Calculated properties

With HSE06, we obtain for O_i near the a-HfO2/a-In3GaZn2O8 interface (5.1 Å into the amorphous HfO2 from interface 1, bonded to 2 Hf + 1 O at charge 0, bonded to 3 Hf at charge -2) (remark: one site in one model; this method missed its lab check) an isotropic O-17 hyperfine coupling constant of the atom with the largest spin density, charge state -1 of -54.0 MHz.
Calculations on a C dangling bond with three Si neighbors and an added Br atom near the polar 4H-SiC/SiO2 interface (0.9 Å into the 4H-SiC from interface 2, the C face, (000-1), of 4H-SiC against SiO2) with HSE06 (remark: one site in one model; its depth differs with its charge; this method missed its lab check) yield an isotropic O-17 hyperfine coupling constant of the atom with the largest spin density, charge state +1 of -39.5 MHz.
With HSE06, we obtain for O_i near the a-ZrO2/a-Al2O3 interface (2.7 Å into the amorphous ZrO2 from interface 1, bonded to 1 Al + 1 O at charge +2, bonded to 3 Al at charge -2) (remark: one site in one model; the defect moves or rebonds away from this site; its depth differs with its charge; this method missed its lab check) an isotropic O-17 hyperfine coupling constant of the atom with the largest spin density, charge state +1 of -45.5 MHz.